Calculated properties

According to r2SCAN meta-GGA, Fe4CoGe2 (space group R-3m, no. 166) has an atomic volume of 12.1 Å³/atom.

According to the study of a defect (r²SCAN+rVV10, against HSE06's band edges), the point defect C(Sb) in In7AlSb8 (space group F-43m, no. 216) has an E_f(defect) at E_F = (E_V + E_C)/2 for the most favorable chemical potentials of 2.89 eV.

According to HSE06 hybrid DFT, TiMoN2 (space group P63/mmc, no. 194) has a crystallographic density D_x of 7.48 g cm⁻³ and a ΔE vs. competing phases of 237 meV atom⁻¹.

At the RPBE level, the IrPt (0001) surface (space group R-3m, no. 166) shows a DFT (RPBE) adsorption energy for H* of -0.19 eV, a DFT (RPBE) adsorption energy for O* of 1.94 eV and a DFT-RPBE ΔΔE_ads(H − O) of -2.13 eV.

According to r²SCAN+rVV10, the MnAsSe3 (001) surface (space group C2/m, no. 12) has an ionisation energy of 5.68 eV.

At the r2SCAN meta-GGA level, Mn5Ni8Sn3 (space group Pm-3m, no. 221) shows a crystallographic density D_x of 8.54 g cm⁻³, a ΔE vs. competing phases of 33 meV atom⁻¹, a cohesive energy E_c of 4.18 eV/atom and a Fermi-level density of states of 0.67 per eV per atom.

At the r²SCAN+rVV10 level, InSbSe (space group Pm) shows a shallow-donor binding energy in the hydrogenic effective-mass approximation of 57.4 meV, an effective Bohr radius of a hydrogenic donor of 12.9 Å and a static dielectric constant for point-charge screening of 9.7.

According to r2SCAN meta-GGA, Ir3InGa2 (space group P-3m1, no. 164) has a total magnetic moment per atom of 0.00 μ_B/atom.